formula  symmetry  case  functional  result
Ag8GaAl2  C2/m  -  r2SCAN meta-GGA  silver 4d occupation number per atom 9.8; centroid of the occupied Ag 4d PDOS (E_F = 0) -5.32 eV; gallium 4s occupation number per atom 1.5; centroid of the occupied Ga 4s PDOS (E_F = 0) -6.43 eV; gallium 4p occupation number per atom 2.6; centroid of the occupied Ga 4p PDOS (E_F = 0) -3.33 eV
Cs3NdPm2Te6  C2/m  -  r2SCAN+rVV10  electron effective mass m* 0.47 m_0
Sc3Te2Se2  C2/m  -  r2SCAN+rVV10  B_0 52 GPa
TaVW2  Fm-3m  -  r2SCAN meta-GGA  reflectivity (450 nm) 56 %; reflectivity (550 nm) 56 %; reflectivity (633 nm) 56 %; reflectivity (650 nm) 56 %
Rb5AuO  C2/c  -  r2SCAN meta-GGA  nearest-neighbour bond length d(Rb–O) 2.72 Å; nearest-neighbour bond length d(Rb–Au) 3.51 Å
LaNi4Cu  Cmmm  -  r2SCAN meta-GGA  imaginary dielectric function ε_2 (interband only) at 3 eV 11; imaginary dielectric function ε_2 (interband only) at 5 eV 7.7
Ca7RuN6  Pbcn  -  r2SCAN shifted to the HSE06 gap  static index of refraction (electronic only) 2.98; electronic part of the relative permittivity (ε_el) 8.86; 589 nm refractive index 1.70; zero-frequency electronic birefringence Δn(0) 0.091; optical anisotropy Δn (589 nm) 0.326; optical absorption edge at 1 μm⁻¹ (direct transitions only) 1.21 eV
Ir2Zn2B  Cmcm  193Ir Mössbauer spectrum  r2SCAN meta-GGA  average Mössbauer isomer shift (IS) referenced to iridium metal -0.59 mm/s